Computed values

* Si(NH2)2(OH)-NHSiH3 + N(CH3)4⁺/OH⁻ reaction in water (Si–N cleavage, silicon nitride cluster model), 3 more waters included explicitly, 1 mol dm⁻³ etchant with its components already associated, proceeds associatively: r²SCAN-D4/SMD//B3LYP-D4 (remark: this method missed its lab check) ΔG_RC relative to isolated reactants (T = 25 °C) -9.6 kJ/mol, free energy of the Si–O bond-forming transition state TS1 relative to the isolated reactants at 25 °C 52.6 kJ/mol, ΔG of the first intermediate (adduct) vs. separated reactants at 25 °C 21.3 kJ/mol, Gibbs energy ΔG of transition state 2 (transfer of hydrogen) relative to the infinitely separated reactants at 25 °C 44.6 kJ/mol, Gibbs energy ΔG of the 2nd intermediate (addition complex) relative to the infinitely separated reactants at 25 °C 43.6 kJ/mol, Gibbs free energy of TS3 (Si-N bond cleavage) relative to the separated reactants at 25 °C 45.2 kJ/mol